DFT results

optB86b-vdW run on Bi₄Te₃Se₃ (Cm) finished: formation energy per atom = -0.32 eV atom⁻¹
r2SCAN+rVV10 run on Ge₄Te₃S (R3m) finished: formation energy per atom = -0.06 eV atom⁻¹
r²SCAN run on UPt (Cmcm) finished: formation energy per atom = -0.84 eV atom⁻¹
r²SCAN run on TiNb₅C₄ (C2/m) finished: formation energy per atom = -0.66 eV atom⁻¹
optB86b-vdW run on NiAs-type vanadium phosphide finished: formation energy per atom = -0.86 eV atom⁻¹ [experimental value: formation enthalpy = -255.2 kJ/mol (298 K, relative to red phosphorus)]
r²SCAN run on Sr3Nb2O7 (I4/mmm) finished: formation energy per atom = -3.08 eV atom⁻¹
r²SCAN run on BaSr2Au8Sn3 (C2/m) finished: formation energy per atom = -0.59 eV atom⁻¹
r²SCAN run on Ba₂BiTaO₆ (C2/m) finished: formation energy per atom = -2.77 eV atom⁻¹
B3LYP run on AlSi₂₈C₃ (I-43m) finished: formation energy per atom = 0.17 eV atom⁻¹
r2SCAN+rVV10 run on Sc₆Te₂Se (Pnma) finished: formation energy per atom = -1.05 eV atom⁻¹
r²SCAN run on Zr5Sn2C3 (R-3m) finished: formation energy per atom = -0.92 eV atom⁻¹
r²SCAN run on Hf₃N₂ (P-3m1) finished: formation energy per atom = -1.51 eV atom⁻¹
r²SCAN run on MgHg2Te3 (Cc) finished: formation energy per atom = -0.47 eV atom⁻¹
r²SCAN run on TiNbC₂ (C2/m) finished: formation energy per atom = -0.84 eV atom⁻¹
HSE06 run on Hg₄CdTeSe₄ (I-4) finished: formation energy per atom = -0.39 eV atom⁻¹
r2SCAN+rVV10 run on Ba4CoO6 (R-3c) finished: formation energy per atom = -2.43 eV atom⁻¹
HSE06 run on LaZnSbO (P4/nmm) finished: formation energy per atom = -1.88 eV atom⁻¹
r²SCAN run on LaHSiO₃ (P-62c) finished: formation energy per atom = -2.79 eV atom⁻¹
r²SCAN run on Cd₆MnO₈ (Fm-3m) finished: formation energy per atom = -1.41 eV atom⁻¹
r2SCAN+rVV10 run on Zr₃Pt₃Sb₄ (I-43d) finished: formation energy per atom = -0.91 eV atom⁻¹
r2SCAN+rVV10 run on Bi₂P₄O₁₃ (C2/c) finished: formation energy per atom = -2.19 eV atom⁻¹
r²SCAN run on LaMgCu₂ (P6₃/mmc) finished: formation energy per atom = -0.15 eV atom⁻¹
r2SCAN+rVV10 run on BZBP (Pmn2₁) finished: formation energy per atom = -2.87 eV atom⁻¹
r²SCAN run on Re₂Al (I4/mmm) finished: formation energy per atom = -0.31 eV atom⁻¹
r2SCANh run on Bi17Sc6GaO36 (P1) finished: formation energy per atom = -1.87 eV atom⁻¹
HSE06 run on Ba3ZrNb2O9 (P-3m1) finished: formation energy per atom = -3.06 eV atom⁻¹
HSE06 run on Ag₂(ClO₄)(SCN) (C2/c) finished: formation energy per atom = 0.09 eV atom⁻¹
r2SCAN+rVV10 run on AlZr₄N₃ (P6₃/mmc) finished: formation energy per atom = -1.64 eV atom⁻¹
B3LYP run on Mg31TlGe16 (I-43m) finished: formation energy per atom = -0.37 eV atom⁻¹
r²SCAN run on Tb₃NbO₇ (C222₁) finished: formation energy per atom = -3.65 eV atom⁻¹
r²SCAN run on TlCaF₃ (R3m) finished: formation energy per atom = -3.26 eV atom⁻¹
r²SCAN run on Ag (Fm-3m), no spin finished: formation energy per atom = 0.00 eV atom⁻¹